crystal & symmetry & case & method & result \\
\hline
IrNiCu & I4mm & - & DFT (LDA) & density of states within about 0.2 eV of the Fermi level 1.234 states/eV per atom; mean Fermi velocity 2.725 10⁵ m/s \\
trigonal TiPtTe4 (titanium platinum telluride) & P-3m1, No. 164 & - & DFT (LDA) & density of states within about 0.2 eV of the Fermi level 0.438 states/eV per atom \\
orthorhombic HfYB4 (hafnium yttrium boride) & Pmmm, No. 47 & - & DFT-r2SCAN & density of states within about 0.2 eV of the Fermi level 0.188 states/eV per atom; Drude plasma energy (mean over directions) 4.918 eV; resistivity times mean free path, ρλ (mean over directions) 15.20 10⁻¹⁶ Ω m² \\
tetragonal BaNiSn3 intermetallic & I4mm, No. 107 & -1% biaxial strain parallel to (001) & DFT-HSE06 & density of states within about 0.2 eV of the Fermi level 0.298 states/eV per atom; energy relative to the unstrained cell 1.886 meV/atom; mean in-plane stress, positive in tension -1.282 GPa \\
OsIr3 & Cmmm & - & DFT-r2SCAN & density of states within about 0.2 eV of the Fermi level 0.804 states/eV per atom; mean Fermi velocity 6.929 10⁵ m/s; Drude plasma energy (mean over directions) 9.406 eV; resistivity times mean free path, ρλ (mean over directions) 4.379 10⁻¹⁶ Ω m² \\
monoclinic In2Te (indium telluride) & C2/m, No. 12 & -3% biaxial strain parallel to (001) & DFT-HSE06 & density of states within about 0.2 eV of the Fermi level 0.273 states/eV per atom \\
orthorhombic TiAu5 intermetallic & Cmmm, No. 65 & under an applied pressure of 20 GPa & DFT (LDA) & density of states within about 0.2 eV of the Fermi level 0.855 states/eV per atom; largest spin moment on one atom 0.000 μB; spin polarisation near the Fermi level 11.16 % \\
trigonal BaCaZn2Ga2 intermetallic & P-3m1, No. 164 & - & OFR2 & density of states within about 0.2 eV of the Fermi level 0.422 states/eV per atom \\